Calculated properties

compound, space group, case, method, remark, result
Co1 Ni2 Pd1 Si4, Pm, "+3% (001) biaxial strain, out-of-plane dimension fixed", PET-MAD-S 1.6 (machine-learned potential), doubtful: the cell isn't fully relaxed, E_strain 25.87 meV atom⁻¹; mean biaxial stress (tension positive) 10.11 GPa
MoW3S8, Imm2, -1.5% uniaxial strain along [100], PET-OMat-S+D3(BJ) (machine-learned potential), -, E_strain 2.747 meV atom⁻¹; longitudinal stress in uniaxial tension (+) or compression (−) -3.391 GPa
1T''-niobium ditelluride, -, -1.5% (100) biaxial strain, PET-OMat-S (machine-learned potential), -, E_strain 2.551 meV atom⁻¹; mean biaxial stress (tension positive) -1.053 GPa
Fe2Si (diiron silicide), P-3m1, [0001] axis strained uniaxially by +1.6%, SevenNet-l3i5 (machine-learned potential), -, E_strain 2.641 meV atom⁻¹; longitudinal stress in uniaxial tension (+) or compression (−) 4.793 GPa
ilmenite-type zinc metatitanate, R-3, +1% (0001) biaxial strain, rigid-ion Morse (force field), -, E_strain 2.634 meV atom⁻¹; mean biaxial stress (tension positive) 4.006 GPa
As3 Cu1 Sn2, Cc, "+4.5% shear, axes [100] and [010]", SOGGA11, -, E_strain 4.028 meV atom⁻¹; shear stress 1.075 GPa
β-tellurium dioxide, Pbca, "-4.5% (001) biaxial strain, out-of-plane dimension fixed", MACE-MPA-0+D3(BJ) (machine-learned potential), -, E_strain 27.63 meV atom⁻¹; mean biaxial stress (tension positive) -6.939 GPa
cubic trivanadium silicide, -, [111] axis strained uniaxially by -1.5%, PET-OMAD-S (machine-learned potential), -, E_strain 1.866 meV atom⁻¹; longitudinal stress in uniaxial tension (+) or compression (−) -3.265 GPa